With AM05, we obtain for monoclinic V2Zr2B3 in No. 12 (+2% (010) biaxial strain) a density of states N(E) averaged over approximately EF ± 0.2 eV of 0.737 states/eV per atom. Calculations on orthorhombic Al4SrBaGe4 in No. 65 with DFT (LDA) yield a calculated band-gap energy of 0.00 eV. Calculations on tetragonal GeSiC in No. 109 with DFT-HSE06 yield a cell volume per atom of 14.0 Å³/atom. Calculations on perovskite BiSrO3 (+3% (010) biaxial strain, out-of-plane dimension fixed) with mBJ yield an optical transition energy (median) of 3.883 eV. Calculations on rhombohedral AlBSb2 in No. 160 (+1.5% (10-10) biaxial strain) with DFT-PBEsol yield a cell volume per atom of 23.9 Å³/atom. Calculations on orthorhombic Al3Co3NbTi in No. 25 with DFT-PBEsol yield a cell volume per atom of 13.4 Å³/atom. With DFT-r2SCAN, we obtain for Sn3SeTe2 in I4/mmm (+1% uniaxial strain along [001]) a calculated band-gap energy of 0.00 eV. Calculations on orthorhombic GaZnLa in No. 74 with PET-OMat-S (machine-learned potential) yield a bulk elastic modulus of 58 GPa.